Calculated properties

| Crystal | Space group | System | Method | Result | measured |
|---|---|---|---|---|---|
| ZrPtS4 | P2/m | -1% biaxial strain in the (100) plane | PBE+D3(BJ) | a 5.655 Å; lattice parameter b 3.573 Å; unit-cell edge length c 5.771 Å; D_calc 5.912 g/cm^3; mean nearest-neighbour distance 2.447 Å; distance from sulfur to the closest atom in its first coordination shell 2.418 Å | - |
| Cd3Cs2N2Se | P6/mmm, #191 | - | PBE | enthalpy of formation 0.13 eV/atom | - |
| Pt5SbPb | P4/mmm | - | PET-MAD-S 1.6 (machine-learned potential) | enthalpy of formation -0.12 eV/atom | - |
| Zr2PbSrO6 | Pmm2, #25 | +0.8% biaxial strain in the (010) plane | MACE-MPA-0 (machine-learned potential) | volume 15.2 Å^3/atom | - |
| RuWO4 | Cmmm, #65 | -1% biaxial strain in the (010) plane | rev-vdW-DF2 | density of states within about 0.2 eV of the Fermi energy 0.445 states/eV per atom | - |
| hafnium(IV) oxide (HfO2) | P3_221, #154 | - | r2SCAN | D_calc 4.793 g/cm^3; mean nearest-neighbour distance 1.937 Å; a 6.127 Å; unit-cell edge length c 6.729 Å; closest interatomic contact involving hafnium 1.937 Å | HfO2 (tetragonal, P42/nmc): density 10010 kg/m³ |
| Mg4H2O5 | P-3m1, #164 | +1.5% uniaxial strain along [1-100] | HSE06@PBE | calculated minimum direct energy gap 6.057 eV | - |
| ScAuNa2F6 | Fm-3m, #225 | - | HSEsol | calculated minimum direct energy gap 2.866 eV | - |
| Ga5Sb4Bi | I-4m2, #119 | - | PET-OMAD-S (machine-learned potential) | softest optical mode frequency at q = 0 (negative if unstable) 34.67 1/cm | - |
| lithium zirconium nitride (Li2ZrN2) | P-3m1, #164 | +3% uniaxial strain along [11-20] | PBE | calculated energy gap 1.74 eV | - |
| RuCu2Al6 | I4/mmm | at 4.5 GPa | r2SCAN | density of states within about 0.2 eV of the Fermi energy 0.398 states/eV per atom | - |
| LaLiO2 | P4/mmm, #123 | - | HSE06@PBE | calculated minimum direct energy gap 2.601 eV | - |